Calculated properties

Within HSE06+D3, Lu2Po3 [R-3m] is found to have a theoretical band-gap energy of 0.99 eV.

Within HSE06, RbIn2Br6 [P-4, tetragonal] is found to have a theoretical band-gap energy of 3.35 eV.

Sr2As2O3Se2 [C2, monoclinic] was studied in HSE06, where its theoretical band-gap energy equals 2.73 eV.

SiHF3 [Pnma] was studied in HSE06, where its theoretical band-gap energy equals 10.11 eV.